Simulation summary

oxygen vacancy (V_O) with adjacent aluminum-for-hafnium substitution (2 Al for 2 Hf) near the interface of amorphous In$_2$O$_3$ with amorphous HfO$_2$, 0.0 Å deep in a-HfO$_2$, measured from interface 1 by HISS (remark: one site in one model; the defect moves or rebonds away from this site; a nearby site is lower; a lower state of another sort isn't counted; the same calculation in HSE06 missed its lab check) => transition level above valence band of amorphous In2O3 (+2/0) 2.28 eV